DFT results

1. YTi2N3 in I4/mmm: PBEsol ΔE_f -1.69 eV atom⁻¹
2. SrCdO2 in R-3m: vdW-DF2 calculated direct band gap 1.707 eV